Y2Ni2Al3Ga intermetallic (Cm); PBEsol; bulk modulus K: 99 GPa
NaSrRhF6 (sodium strontium rhodium fluoride) (P312); SevenNet-l3i5 (machine-learned potential); bulk modulus K: 54 GPa
In5N2P3 (Cm), neutral phosphorus vacancy (site 3 of 3), periodic cell with 30 atoms; HSE06; computed widest DOS gap near the Fermi level EF: 0.759 eV; computed energy of the lowest unoccupied state relative to the highest occupied state: 0.000 eV
Y4Ni2InSn4 intermetallic (P-1); r2SCAN; lattice constant a: 4.541 Å; lattice constant b: 7.409 Å; unit-cell parameter c: 8.331 Å
LaRh4Sn6 intermetallic (I-42m), indium incorporated on the tin sublattice (site 1 of 2), substitution level 1/18; PBEsol; substitutional energy: -0.10 eV
La3Au2As4 (lanthanum gold arsenide), (010) film, roughly 8 angstroms thick, using the ordered phase's crystallographic axes, outermost arsenic atoms replaced by bismuth; HSE06; computed E_gap: 0.00 eV
potassium metatitanate (Cmcm), vanadium incorporated on the titanium sublattice, substitution level 1/6; HSE06; substitutional energy: 1.56 eV
La2Pd3NiGa2 intermetallic (P3m1), neutral nickel-on-gallium antisite defect (next to 3 Ni and 3 Pd), periodic cell with 32 atoms; r2SCAN+rVV10; density of states N(E) averaged over approximately EF ± 0.4 eV: 0.548 states/eV per atom
LaScO4 (Cm); SevenNet-0 (machine-learned potential); cell volume per atom: 13.2 Å³/atom
AgZn2Ga intermetallic (P4/mmm); r2SCAN+D4+SOC; density of states N(E) averaged over approximately EF ± 0.2 eV: 0.258 states/eV per atom
CoNiIn12 intermetallic (I4/mmm); r2SCAN; theoretical density: 7.654 g/cm3; mean interatomic distance between nickel and its 8 nearest neighbouring atoms: 2.713 Å; mean interatomic distance between cobalt and its 8 nearest neighbouring atoms: 2.692 Å
PtPd2Al intermetallic (Fmmm); PBEsol; density of states N(E) averaged over approximately EF ± 0.4 eV: 0.578 states/eV per atom
Ga3BNP3 (Amm2), neutral gallium vacancy (next to 1 N), periodic cell with 32 atoms; r2SCAN (remark: doubtful: the result may have an error that comes from the set-up or the analysis); mean outward displacement of first-shell atoms from the defect site: 0.236 Å
La2Sc2BiSb (lanthanum scandium bismuth antimonide) (I4mm), (100) surface plane, 6.8 Å thick film; AM05; γ_surf: 1.08 J/m^2
lanthanum scandate(001) surface (P21/m), 12.8 Å thick film; TASK; E_vac − E_VBM: 5.19 eV
Sb4Te3 (R-3m), beryllium incorporated on the antimony sublattice (6-fold site), substitution level 1/16; PET-OMat-S (machine-learned potential); substitutional energy: 0.13 eV
SrCaRuCuO6 (R3); PBEsol; theoretical density: 5.570 g/cm3; avg. NN distance rNN: 2.017 Å; lattice constant a: 5.526 Å; unit-cell parameter c: 13.13 Å; mean interatomic distance between calcium and its 6 nearest neighbouring atoms: 2.391 Å; mean interatomic distance between strontium and its 6 nearest neighbouring atoms: 2.548 Å
CaPtGa intermetallic (P-6m2), (11-20) surface plane, 4.3 Å thick film; r2SCAN+SOC (remark: doubtful: it includes the strain energy of another functional's geometry); γ_surf: 0.99 J/m^2
β-Y2Si2O7 (C2/m), Mn substituting for Y, 1 in 6; PBEsol; substitutional energy: 6.36 eV
ZrAuZn2 intermetallic (Fm-3m), (110) surface plane, 4.5 Å thick film; r2SCAN; γ_surf: 1.15 J/m^2
K2AuBi intermetallic (Cmcm), silicon incorporated on the bismuth sublattice, substitution level 1/8; RS-DDH; computed widest DOS gap near the Fermi level EF: 0.849 eV; computed energy of the lowest unoccupied state relative to the highest occupied state: 0.849 eV; net magnetic moment of the simulation cell (spin only): 1 μB; highest spin magnetic moment among all atomic sites: 0.145 μB
Si8CGe7 (Cm), neutral Si vacancy (site 5 of 6), 32-atom cell, from the pure elements; HSE06 (remark: doubtful: it includes the strain energy of another functional's geometry); formation energy: 2.47 eV
WNiSi (tungsten nickel silicide) (Pnma), (001) surface plane, 10.4 Å thick film; HSE06; work function Φ: 4.57 eV
Y6BSe3S2 (C2/m), (010) surface, 11.7 Å film; PBEsol; density of states N(E) averaged over approximately EF ± 0.2 eV: 0.457 states/eV per atom